Simulation summary

Formula  Space group  System  Theory  Result  expt.
Nb₃TaAsP₃  Cm, #8  point defect N_P (site 5 of 6), sublattice concentration 1/12  r2SCAN meta-GGA  lattice constant a 15.25 Å; cell parameter along the b axis 3.334 Å; c-axis length 11.95 Å; ⟨d⟩ from the doped site to its 6 NNs 2.403 Å; change in average atomic volume -1.872 %  -
FeCr₄  I4/m, #87  -  r2SCAN meta-GGA  lattice constant a 6.299 Å; c-axis length 2.844 Å; density 7.766 g/cm³; average distance from each atom to its closest neighbor 2.431 Å; mean separation ⟨d⟩ between iron and its 14 closest neighbors 2.615 Å  -
Zn₅CdS₆  R3, #146  point defect Te_S (site 4 of 4), sublattice concentration 1/12  r2SCAN meta-GGA  lattice constant a 6.762 Å; c-axis length 19.23 Å; ⟨d⟩ from the doped site to its 4 NNs 2.592 Å; change in average atomic volume 3.350 %  -
Cr  Im3̄m, #229  -  r2SCAN meta-GGA  lattice constant a 2.830 Å  a = 2.88 Å
Al₂InBP₄  Pm, #6  -  r2SCAN meta-GGA  lattice constant a 6.591 Å; cell parameter along the b axis 3.767 Å; c-axis length 6.657 Å  -
AlAu₆Y  C2/m, #12  -  DFT (PBEsol)  lattice constant a 9.226 Å; cell parameter along the b axis 4.302 Å; c-axis length 7.859 Å; density 15.15 g/cm³; average distance from each atom to its closest neighbor 2.743 Å; conventional-cell β 114.2 deg  -
Ag₃Ni₂La  P6/mmm, #191  -  r2SCAN meta-GGA  lattice constant a 5.393 Å; c-axis length 4.314 Å  -
hexagonal GeSb4Te7  P-3m1  -  r²SCAN+rVV10  lattice constant a 4.273 Å; c-axis length 24.02 Å  a = 4.21, c = 23.65 Å (hexagonal)
Mg₂Si  Fm3̄m, #225  point defect Ir_Mg, sublattice concentration 1/32  r2SCAN meta-GGA  lattice constant a 6.304 Å; ⟨d⟩ from the doped site to its 4 NNs 2.548 Å; change in average atomic volume -1.600 %  -
BiGa₄In  F4̄3m, #216  -  DFT (PBEsol)  lattice constant a 8.019 Å  -
Ba₃As₂Bi  P6̄2m, #189  -  r2SCAN meta-GGA  lattice constant a 9.033 Å; c-axis length 6.725 Å; density 5.387 g/cm³; average distance from each atom to its closest neighbor 3.068 Å; mean shortest distance from Bi to any other atom 2.980 Å  -
NiPt₇Si₈  Pm, #6  point defect Fe_Pt (site 7 of 7), sublattice concentration 1/14  r2SCAN meta-GGA  lattice constant a 5.482 Å; cell parameter along the b axis 3.556 Å; c-axis length 11.87 Å; ⟨d⟩ from the doped site to its 10 NNs 2.567 Å; change in average atomic volume -1.629 %  -